Simulation summary

[r²SCAN+D3(BJ)-ATM] tetragonal Ag₃RhZn₄ (space group No. 123), (110)-oriented surface, t_film = 10.8 Å (remark: doubtful: it includes the strain energy of another functional's geometry): γ_surf = 1.4 J m⁻²
[GGA-PBEsol] Rh2InP (space group Pmmn): ΔEf = -0.7 eV atom⁻¹
[r²SCAN] cubic Mg₃O₄V (space group No. 221), neutral O vacancy defect (Va(O)) (next to 6 Mg), 32-atom supercell: net magnetic moment of the simulation cell (spin only) = 0.001 μB, highest spin magnetic moment among all atomic sites = 2.554 μB
[revTPSS] monoclinic AsRuSe (space group No. 14), (110)-oriented surface, t_film = 8.2 Å: EA = 4.8 eV
[HSE] monoclinic ordered Hf₀.₇₅Zr₀.₂₅O₂ (space group No. 12): calculated largest gap near EF = 5.476 eV, calculated E_gap (HOMO-LUMO) = 5.476 eV
[r²SCAN] hexagonal IrMg₄RhSn₂ (space group No. 187), Ni substitutional on Rh (Ni(Rh)), on 1 of 4 sublattice sites (remark: doubtful): energy of substitution = 0.8 eV
[rVV10] monoclinic MoS₃SeW (space group No. 12), free-standing 2D crystal, 3 layers thick (remark: doubtful): electron effective mass = 0.54 m_e
[LDA] monoclinic AgGa₂Sc₂ (space group No. 12): mean density of states in a window of roughly ±0.2 eV centred on EF = 0.637 states/eV per atom
[HSE03] InZnZr₂, (100) thin film, ~11 Å thick ({110} of the parent tetragonal lattice): mean density of states in a window of roughly ±0.2 eV centred on EF = 0.837 states/eV per atom
[HSE] tetragonal Co₃MoNi₄ (space group No. 139): mean density of states in a window of roughly ±0.2 eV centred on EF = 0.314 states/eV per atom, spin polarisation near the Fermi level = -38.46 %, highest spin magnetic moment among all atomic sites = 2.202 μB
[TASK] hexagonal As₂MnSc₆ (space group No. 189), (101̄0)-oriented surface, t_film = 18.7 Å: mean density of states in a window of roughly ±0.2 eV centred on EF = 0.645 states/eV per atom
[HSE] orthorhombic CoPTe (space group No. 29), (010)-oriented surface, t_film = 17.4 Å: calculated VBM–CBM gap = 1.1 eV
[r²SCAN-L] cubic Hf₄Ir₄MoW₃Zr₄ (space group No. 215): ΔEf = -0.5 eV atom⁻¹
[GGA-PBEsol] orthorhombic Ge₃HfPd₃Sc₂ (space group No. 38), (010)-oriented surface, t_film = 11.6 Å: calculated VBM–CBM gap = 0.0 eV
[r²SCAN] trigonal Al₃Cu₂NiY₃ (space group No. 157): mean density of states in a window of roughly ±0.4 eV centred on EF = 0.683 states/eV per atom
[HSE] trigonal CMg₂NTi₄ (space group No. 164): mean density of states in a window of roughly ±0.4 eV centred on EF = 0.439 states/eV per atom
[BEEF-vdW] tetragonal MgPd₅Zn₂ (space group No. 139), (100)-oriented surface, t_film = 10.2 Å: calculated VBM–CBM gap = 0.0 eV
[r²SCAN] Mg6YAg4 (space group P-6m2), Mn substituting for Mg (13-fold site), 1 in 18: mean density of states in a window of roughly ±0.4 eV centred on EF = 0.419 states/eV per atom, spin polarisation near the Fermi level = -4.80 %, net magnetic moment of the simulation cell (spin only) = 4.343 μB, highest spin magnetic moment among all atomic sites = 4.451 μB
[HSE] In₂SSeTe, free-standing 2D crystal (remark: doubtful): ionization potential (IP) = 5.5 eV
[r²SCAN] layered LiMoO₂ (space group No. 166), (101̄0)-oriented surface, t_film = 6.4 Å: γ_surf = 2.0 J m⁻²
[AM05] hexagonal Pd₆SnTe₂ (space group No. 189), I substitutional on Te (I(Te)), on 1 of 6 sublattice sites: mean density of states in a window of roughly ±0.4 eV centred on EF = 0.417 states/eV per atom
[GGA-PBEsol] triclinic Au₃Si₂Sr (space group No. 2), Sn substitutional on Si (Sn(Si)) (6-fold site), on 1 of 8 sublattice sites: energy of substitution = -0.1 eV
[GGA-PBEsol] orthorhombic AgSc₂Zn (space group No. 51): volume per atom = 19 Å³ per atom
[GGA-PBEsol] In5AlN2As4 (space group P3m1), neutral N vacancy (4-fold site), 36-atom cell: mean density of states in a window of roughly ±0.4 eV centred on EF = 0.183 states/eV per atom